[r2SCAN] monoclinic ZrO2 in P21/c, Zn on Zr's site, net spin 0 μB at charge 0 and 1 μB at charge -1 (remark: one charge is never the lowest (negative U); from an extrapolated curve; such values missed their lab check): E(q = 0, R_eq of q = -1) − E(q = 0, R_eq of q = 0) = 2.79 eV, E(q = -1, R_eq of q = 0) − E(q = -1, R_eq of q = -1) = 3.77 eV
[ωB97M-V//r2SCAN+rVV10] hydroxylated α-quartz SiO2(0001) with 9.7 geminal silanols per nm², etch step (*O)SiF3 + HF(g) + iPrOH(g) → *OH + CH3(CH(CH3)(OH))(g) + SiF4(g) (HF breaking the last Si-O back bond, with iPrOH as the proton's relay; once the site has reacted with 1 HF), lateral cell area of 1.44 nm² (remark: r2SCAN+rVV10 missed its lab check on barriers): activation energy E_a, referenced to the adsorbed state = 1.16 eV, TS energy relative to separated reactants = -0.18 eV, transition-state energy relative to the adsorbed products = 0.65 eV, overall barrier including desorption (largest rise from any state to a later one) = 1.17 eV
[r2SCAN+rVV10] amorphous Al2O3 surface at a coverage of 7.2 F atoms per nm², surface F atom (bonded to Al; accepting an H bond from O; 0.3 Å above the adsorbate-free surface's top heavy atom) beside intact adsorbed H2O2, θ = 0.90 nm⁻² (remark: one small patch, and a learned potential made the glass; the surface is metastable, as it has a lower form; a bond of the surface opens): F–Al bond length = 1.68 Å, r(H···A) as hydrogen-bond acceptor from O–H = 1.70 Å
[HSE06] Si, B_Si-Bi_Si pair, most stable configuration of each charge state: relaxation volume in charge state 0 = -1.8 Å^3, formation energy sensitivity to equibiaxial tensile strain in the (001) plane for the defect with charge 0, ∂E_form/∂ε = 14 meV/%, lowest slope of formation energy vs. tensile strain among defect orientations, uniaxial stress along [110], charge 0 = -1 meV/%, highest slope of formation energy vs. tensile strain among defect orientations, uniaxial stress along [110], charge 0 = 14 meV/%
[r2SCAN] tetragonal AlTi in P4/mmm, #123, Cl_i, p(Cl2) = 1 bar, compound formation neglected (remark: not checked against measurements; run without spin, though r2SCAN would give the crystal moments): log10 of the chlorine solubility (atoms per host atom) at 100 °C = -33.5, log10 of the chlorine solubility (atoms per host atom) at 400 °C = -20.8, log10 of the chlorine solubility (atoms per host atom) at 800 °C = -14.8
[r2SCAN] an N vacancy with added F near the interface of Al2O3 on Al0.25Ga0.75N(0001), 1.5 Å into the Al0.25Ga0.75N from interface 1, the Ga face, (0001), of Al0.25Ga0.75N against Al2O3 (remark: one site in one model; the defect moves or rebonds away from this site; a lower state of another sort isn't counted; not checked against measurements): E_b vs. free F atom (E_F = E_V of Al0.25Ga0.75N, positive when bound) = 3.75 eV
[HSE06 band edges on the r2SCAN+rVV10 line-up] shorted FeCAP made of (111)-oriented Pca21 Hf0.5Zr0.5O2 and Ru(0001) electrodes, 6 cation planes thick, ordered alloy, hcp Ru strained to fit the film, abrupt single-domain model, polarization counted from cubic fluorite, with Sc in place of all the outermost cations and 1/2 O removed for each outermost cation at its top interface, polarized toward the top interface (remark: this method missed its lab check): n-type Schottky barrier with polarisation pointing away from the interface = 2.23 eV, electron Schottky barrier height with polarization pointing toward the interface = 2.54 eV, p-type Schottky barrier with polarisation pointing away from the interface = 3.49 eV, hole SBH at the interface on the head side of the polarization vector = 3.17 eV
[PBEsol ΔSCF on r2SCAN geometries] diamond-cubic Ge in Fd-3m, S on Ge's site next to a vacancy of Ge, at the measured lattice, charge 0, atom: Ge with 1 S at 2.42 Å and 3 Ge at 2.45 to 2.48 Å, 2.4 Å from the defect (remark: such values missed their lab check; the ground state's spin is unsure; one k-point can split like atoms by about 0.3 eV; less sure, as charge may have moved towards the hole): Ge 2p binding energy shift with respect to the pristine bulk = 0.51 eV